Computed values

According to r²SCAN, Ga2Cu5Pt [Pbam] has a formation energy from the elements of -0.21 eV atom⁻¹.
At the r²SCAN level, Hf6GeBi2 [P-62m] shows a calculated E_g (with SOC) of 0.00 eV.
At the r2SCAN+rVV10 level, fülöppite Pb3Sb8S15 shows a S 3p orbital occupancy per atom of 4.6 and a S 3p-band center vs. VBM (occupied states) of -2.41 eV.
At the r²SCAN level, PdNi3Ti4 [R-3m] shows a Ti 3d orbital occupancy per atom of 2.9, an occupied Ti 3d band centre relative to E_F of -2.14 eV, a Ni 3d orbital occupancy per atom of 8.8, an occupied Ni 3d band centre relative to E_F of -2.39 eV, a Pd 4d orbital occupancy per atom of 9.2 and an occupied Pd 4d band centre relative to E_F of -4.27 eV.
At the r²SCAN level, ZrTi6Mo2 [P-3m1] shows a Zr 4d orbital occupancy per atom of 3.3, an occupied Zr 4d band centre relative to E_F of -1.34 eV, a Ti 3d orbital occupancy per atom of 2.9, an occupied Ti 3d band centre relative to E_F of -1.20 eV, a Mo 4d orbital occupancy per atom of 5.5 and an occupied Mo 4d band centre relative to E_F of -1.91 eV.
At the r2SCAN+U level, Mn2Pb2O5 [Pnma] shows a hole effective mass along the b axis of 1.9 mₑ and a hole mass along the a-axis of 2.3 mₑ.
At the r²SCAN level, In5NiSr [P4/mmm] shows an unscreened intraband plasma energy of 5.42 eV, an unscreened plasma energy (minimum over polarisation directions) of 4.78 eV, a lowest bulk plasmon energy of 11.57 eV, a plasmonic figure of merit −ε′/ε″ at 633 nm of 0.54, a solar energy absorption of an opaque layer of 29 % and a luminous transmittance of a 10 nm thick film of 17 %.
At the r²SCAN level, Ga5ZnBa2 [Cmcm] shows an absorption cross section per particle volume (C_abs/V) for a small sphere immersed in water, 400 to 700 nm of 13 μm²/μm³ and an absorption cross section per particle volume (C_abs/V) for a small sphere immersed in water, 700 to 1350 nm of 4.5 μm²/μm³.